transition-state theory on r2SCAN+rVV10 gives the reaction [C4H10O3P]* + Mo(CO)6 → [C4H10O3P]Mo(CO)5* + CO at a full inhibitor layer of butylphosphonic acid (bound by BuPO3H2 + OH* → PC4H10O3* + H2O; 3.4 per nm²) on amorphous SiO2 with 4.1 OH per nm² (1.45 nm² cell, gas at 10 Pa) (remark: not checked against measurements; an unconfirmed saddle; one patch of a glass that a learned potential made; the slab has a lower form; with estimated vibrations) a Arrhenius activation energy of the reaction from the adsorbed state (250 °C) of 1.34 eV, a log10 of the prefactor of the reaction from the adsorbed state in s⁻¹ (250 °C) of 13.0, a log10 of the rate constant of the reaction from the adsorbed state in s⁻¹ (250 °C) of 0.1, a log10 of the reverse rate constant in s⁻¹ (250 °C) of 10.8 and a log10 of the reaction probability per collision (250 °C) of -10.6.